DFT results

Formula, Symmetry, Case, Theory, Result
CuCoGeS₄, Imma, for T = 600 K, r2SCAN, lattice thermal conductivity (κ_l) along [100] 5.7 W/m-K; phonon thermal conductivity along b 5.2 W/m-K; LTC along the c-axis 5.8 W/m-K
Rb2GeF6, P-3m1, at 300 K, r2SCAN, lattice thermal conductivity (κ_l) along [100] 1.2 W/m-K; phonon thermal conductivity along b 1.2 W/m-K; LTC along the c-axis 1.0 W/m-K
Zn3InAlO6, R3m, at 300 K, r2SCAN, lattice heat conductivity 26 W/m-K; κ_L (isotopically pure) 27 W/m-K; lattice thermal conductivity of a polycrystal with 100 nm grains 12 W/m-K; lattice thermal diffusivity 9.3 mm²/s; isochoric volumetric heat capacity 2.77 MJ/(m³ K); heat-capacity-weighted mean anharmonic linewidth relative to frequency (%) 1.0
BaSiP2, C2/c, at 300 K, r2SCAN+rVV10, lattice thermal conductivity (κ_l) along [100] 1.3 W/m-K; phonon thermal conductivity along b 1.3 W/m-K; LTC along the c-axis 0.69 W/m-K